With r2SCAN ΔSCF on r2SCAN+rVV10 geometries, we obtain for a C atom (in C7H10NZr; bonded to 2 H, N and Zr) of the adsorbed product of the step O-Zr(C5H5)(NMe2)2* → O-Zr(C5H5)(NMeCH2)* + HNMe2 (earlier: ZrCp(NMe2)3 binds at O-H and loses NMe2 as HNMe2) on hydroxylated monoclinic ZrO2(-111), with 4.5 bridging OH per nm² (coverage 0.75 per nm²) (remark: its lab check passed, but had no case like this; the product may have lower forms) an EB(C 1s) (adsorbate-free surface E_vac = 0, calibrated to one experimental line) of 288.02 eV.

Calculations on mode I cleavage on (110) in cubic VN (Fm-3m) (cut between atomic planes 1.45 Å apart, with V and N outermost on both sides) with r2SCAN+rVV10 on r2SCAN geometries (remark: not checked against measurements; a lower magnetic state may have been missed; in r2SCAN the structure is unstable, or nearly so, even before it's strained; r2SCAN probably overstates the clean faces' magnetism) yield an unrelaxed cleavage energy (total for both faces) of 6.52 J/m^2.

Calculations on the pre-reaction complex of the gas-phase protolysis Nb(OH)3Cl2 + H2O → Nb(OH)4Cl + HCl (singlet) with r2SCAN-D4//ωB97X-D3(BJ) (remark: not checked against measurements) yield a ΔH(298 K) relative to separated reactants of -57.6 kJ mol⁻¹.

Calculations on an O atom (bonded to 3 Ga; 3.58 Å from the defect) at interstitial H (charge +1; as a hydroxyl; nearest metals Ga at 2.3 Å, In at 2.6 Å, In at 2.7 Å, In at 2.9 Å and In at 2.9 Å) in In-Ga-Zn oxide (amorphous, 2:3:1 metal atomic ratio) with HSE06 on r2SCAN geometries (remark: such values missed their lab check; a learned potential made the glass) yield an electric quadrupole coupling constant C_Q of the O-17 nucleus of 5.56 MHz.

Calculations on the reaction O-H* + O-P(NMe2)2* → (O)2P(NMe2)* + HNMe2 (later ligand exchange; following O-H* + P(NMe2)3 → O-P(NMe2)2* + HNMe2; the grafted P is bonded to one O of the surface) on OH-terminated amorphous SiO2 (4.1 OH nm⁻²) (1.45 nm² cell) with rev-vdW-DF2//r2SCAN+rVV10 (remark: r2SCAN+rVV10 missed its lab check on barriers; a lower path may exist; one patch of a glass that a learned potential made) yield an activation energy Ea of 1.02 eV and a back-reaction barrier from the surface-bound products of 1.45 eV.

Calculations on a Ti dopant on an Al site (Ti_Al) in 2H-AlN (charge -1, spin 1, about C3v symmetry, nucleus: Al with 4 N at 1.85 to 1.92 Å, 2.93 Å from the atom with the most spin, mean of 3 alike) with HSE (remark: the sign means little, as η is near 1) yield a ²⁷Al CQ of -1.86 MHz and a quadrupolar asymmetry parameter ηQ of 0.90.

Calculations on an O vacancy (charge 0; 2.3 Å into the amorphous SiO2 from the Si0.5Ge0.5/SiO2 interface at the channel's upper face; nearest its centre are Si at 1.2 Å, Si at 1.4 Å and O at 2.2 Å) in a stack of HfO2/SiO2 on Si0.5Ge0.5(001) strained to Si with PBEsol on HSE06 geometries (remark: atoms' shifts narrowly missed their lab check; one small model of the interface; the alloy is an ordered stand-in) yield a change in initial-state O 1s binding energy caused by the defect at one atom 2.8 Å from its centre of -0.04 eV, a change in initial-state Si 2p binding energy caused by the defect at one atom 3.3 Å from its centre of -0.04 eV, a change in initial-state Si 2p binding energy caused by the defect at one atom 3.4 Å from its centre of -0.02 eV, a change in initial-state Si 2p binding energy caused by the defect at one atom 3.5 Å from its centre of 0.06 eV, a change in initial-state O 1s binding energy caused by the defect at one atom 3.7 Å from its centre of -0.01 eV and a mean defect-induced chemical shift of the oxygen 1s binding energy (initial state, 2 atoms at 3.8 Å from the defect centre) of -0.03 eV.

Calculations on As on Ge's site next to a vacancy of Ge in diamond-cubic Ge (Fd-3m) (net spin 0 μB at charge -1 and 1 μB at charge -2) with HSE (remark: the spin is unsure; depends on the cell's size; such values missed their lab check) yield a structural relaxation energy of the q = -1 state from the atomic positions of the q = -2 state of 0.05 eV, a S (q = -1, from the q = -2 geometry) of 5.7, a ħω_eff, charge state q = -1, along the -1/-2 configuration coordinate of 9 meV, a structural relaxation energy of the q = -2 state from the atomic positions of the q = -1 state of 0.08 eV, a S (q = -2, from the q = -1 geometry) of 9.6 and a ħω_eff, charge state q = -2, along the -1/-2 configuration coordinate of 8 meV.

With r²SCAN, we obtain for an O atom (bonded to 1 Ga and 3 Zn; 3.97 Å from the defect) at an O vacancy (charge 0; the missing O was bonded to 1 Ga and 3 Zn; nearest metals Zn at 1.4 Å, Ga at 1.7 Å, Zn at 1.9 Å, Zn at 2.4 Å and Zn at 3.4 Å) in amorphous oxide of Ga and Zn in the atomic ratio 1:2 (remark: such values missed their lab check; a learned potential made the glass) an electric quadrupole coupling constant C_Q of the O-17 nucleus of 2.76 MHz and a ηQ of 0.86.

With PBEsol on r2SCAN+rVV10 geometries, we obtain for a short-circuited Pt(111)/Hf0.5Zr0.5O2(111)/Pt(111) capacitor with the film in the ferroelectric Pca2_1 phase (6 cation planes thick, ordered alloy, fcc Pt strained to fit the film, abrupt single-domain model, polarization counted from cubic fluorite, with 1/2 O added and 1/2 H added for each outermost cation at its top interface, at the top electrode) (remark: the same calculation in r2SCAN+rVV10 missed its lab check; an electrode reconstructed; includes any change in the interface's bonding) a change in electron Schottky barrier height on polarization reversal (P away from minus toward the electrode) of 0.13 eV.

With rev-vdW-DF2, we obtain for the step Si2H6* + Cl* → SiH3SiH2* + HCl* on Si-terminated NbSi2(10-12) at a pre-existing Cl coverage of 9.1 per nm² (1.53 nm² cell) (remark: this method missed its lab check on clean surfaces' barriers; the surface itself rearranges; the layer rearranges into a lower form than its reference; an adsorbed state may be short-lived; it may split as it lands; the layer rearranges into a higher form than its reference, and a lower one may exist; the layer has a lower arrangement that the search missed; the barrier may be too high, as the path starts above the reactants' lowest state; the search may have missed a lower arrangement of the layer; may include a further rebuilding of the surface) an activation barrier with respect to the separately adsorbed reactants of 2.34 eV.

With PBE0-D3(BJ) on r2SCAN+rVV10 geometries, we obtain for the reaction Nb-O + CH3OH → Nb-OCH3 + H-O of one molecule with one Nb-O bond in glassy Nb2O5 (at one 2.05 Å bond picked for a low transition state, with the attacked Nb bonded to 6 O, and the leaving O to 2 Nb at an angle of 135° to the bond) (remark: barely checked against measurements; a learned potential made the glass; probably about 0.2 eV too low, to judge by coupled cluster on molecules; the search is unsure in glasses with a metal; the attacked bond doesn't fully break) an ETS (vs. free gas + empty glass) of 0.22 eV and an activation energy Ea from the lowest-energy pre-reaction state at the bond of 1.03 eV.

Calculations on Al(CH3)3Br* on Al-terminated D0₂₃ (tI16) ZrAl3(110) with rev-vdW-DF2 yield a net QTAIM charge on the adsorbate of -0.86 e, an adsorbate-induced work function change, one adsorbate per 1.47 nm² of 0.29 eV and a highest adsorbate normal-mode frequency (harmonic approximation) of 3005 cm⁻¹.

Calculations on a Co dopant on a Sn site (Co_Sn) in cassiterite (SnO2) (neutral, 1 unpaired electron, 1e20 defects/cm³, averaged over directions) with PBEsol (partly with r2SCAN force constants) + T-matrix and Boltzmann transport (remark: the same calculation in r2SCAN missed its lab check; leaves out scattering by the defect's spin or reorientation; sensitive to a small gap between the defect's levels) yield a phononic thermal conductivity kph at 200 K of 48.7 W m⁻¹ K⁻¹, a phononic thermal conductivity kph at 400 K of 23.4 W m⁻¹ K⁻¹ and a phononic thermal conductivity kph at 600 K of 15.4 W m⁻¹ K⁻¹.

With HSE06 on r2SCAN geometries, we obtain for substitutional Pb on the Si site at a perfect screw dislocation in cubic Si (Fd-3m) (Burgers vector 1/2⟨110⟩, line along ⟨110⟩, core structure: glide set, reconstructed with a double period, one defect per 15.4 Å of line) (remark: the same calculation in r2SCAN missed its lab check) a dislocation binding energy of the defect with charge 0, positive if attractive of 0.40 eV.

Calculations on a La dopant on a Hf site complexed with a Si dopant on a Hf site (La_Hf–Si_Hf) in orthorhombic HfO2 (Pca21) (charge 0, spin 1/2, about C1 symmetry, nucleus: O with 3 Hf at 2.06 to 2.12 Å, 2.56 Å from the atom with the most spin) with r2SCAN on HSE06 geometries (remark: a lower, rearranged state exists; the electron may be partly the host's own; in a test radical the isotropic part was over 25% off the all-electron value) yield a ¹⁷O A_iso of -11.5 MHz and a ¹⁷O anisotropic hfi parameter (A∥ − a)/2 of -10.5 MHz.